Computed values

- AlMoW6 (space group R-3m): DFT-LDA computed band gap 0.0 eV
- AsIrZr (space group P-43m): r2SCAN+SOC computed band gap 0.0 eV
- Ba2FePbS6 (space group P4/mmm): HSE06 hybrid DFT computed band gap 0.0 eV
- Cl3CsIIn2Tl (space group Cm): HISS computed band gap 2.8 eV
- Al2InN4Y (space group P3m1): M06-2X computed band gap 5.2 eV
- Ge3NiPt2Zr3 (space group P3m1), biaxial ε_∥ = +0.5%, (11-20) plane: HSE06 hybrid DFT computed band gap 1.1 eV
- ordered AlSBr0.25Cl0.25I0.5 (space group P1): rev-vdW-DF2 computed band gap 1.8 eV
- As4Ga3In4Sb3 (space group R3m): HSE06 hybrid DFT computed band gap 0.4 eV